{"compound": "HfSi(110) [Pnma]/PdS(101) [P42/m] interface", "method": "r2SCAN+rVV10", "minimum interfacial distance [angstrom]": 2.21, "interfacial dipole [eV]": -1.46}
{"compound": "Co2FeGa(110) [Fm-3m]/HfGeTe4(010) [Cmc21] interface", "method": "r2SCAN+rVV10", "minimum interfacial distance [angstrom]": 2.49, "interfacial dipole [eV]": -0.0345}
{"compound": "P4/mmm MnPt(110) on P21/m Zn3Mo2O9(001)", "method": "r2SCAN+rVV10", "minimum interfacial distance [angstrom]": 2.03, "interfacial dipole [eV]": 0.252}
{"compound": "Au(111) [Fm-3m]/B6P(0001) [R-3m] interface, lattice match 3", "method": "r2SCAN+rVV10", "minimum interfacial distance [angstrom]": 2.10, "interfacial dipole [eV]": 0.0590}
{"compound": "YSe(100) [Fm-3m]/AlAs(110) [F-43m] interface, lattice match 2", "method": "r2SCAN+rVV10", "minimum interfacial distance [angstrom]": 2.86, "interfacial dipole [eV]": -1.79}
{"compound": "P63/mmc Hf(0001) on P63/mmc MoSe2(0001)", "method": "r2SCAN+rVV10", "minimum interfacial distance [angstrom]": 2.68, "interfacial dipole [eV]": -0.104}
{"compound": "CuAlO2(11-20) [P63/mmc]/SiO2(10-10) [P3221] interface", "method": "r2SCAN+rVV10", "minimum interfacial distance [angstrom]": 1.69}
{"compound": "Al(110) [Fm-3m]/KBr(110) [Fm-3m] interface, lattice match 3", "method": "r2SCAN+rVV10", "minimum interfacial distance [angstrom]": 2.79, "interfacial dipole [eV]": 1.34}
{"compound": "Ag(111) [Fm-3m]/BaSb2O6(10-11) [P-31m] interface", "method": "r2SCAN+rVV10", "minimum interfacial distance [angstrom]": 2.22, "interfacial dipole [eV]": -0.566}
{"compound": "PrMg(111) [Pm-3m]/Sr3V2O8(0001) [R-3m] interface", "method": "r2SCAN+rVV10", "minimum interfacial distance [angstrom]": 2.01, "interfacial dipole [eV]": 2.73}
{"compound": "Ag(111) [Fm-3m]/Li2Se(111) [Fm-3m] interface", "method": "r2SCAN+rVV10", "minimum interfacial distance [angstrom]": 2.68, "interfacial dipole [eV]": 1.52}
{"compound": "TaN(10-10) [P-6m2]/HfO2(001) [P42/nmc] interface", "method": "r2SCAN+rVV10", "minimum interfacial distance [angstrom]": 2.10, "interfacial dipole [eV]": 0.0541}